Computed values

## MoSi2-type AlAu2 (space group I4/mmm)
PBEsol results
calculated density: 14.47 g/cm³
mean nearest-neighbour distance: 2.720 Å
lattice constant a: 3.321 Å
unit-cell edge length c: 8.758 Å
⟨dNN⟩ (Al site, 10-fold coordination): 2.777 Å